With HSE06@PBE, we obtain for ZrPtS4 (P2/c) (at p = 4 GPa) a computed band-gap energy of 1.0 eV. Calculations on SrCaCu2O4 (P4/mmm) (-0.5% biaxial strain in the (001) plane) with PBEsol yield a computed band-gap energy of 0.0 eV.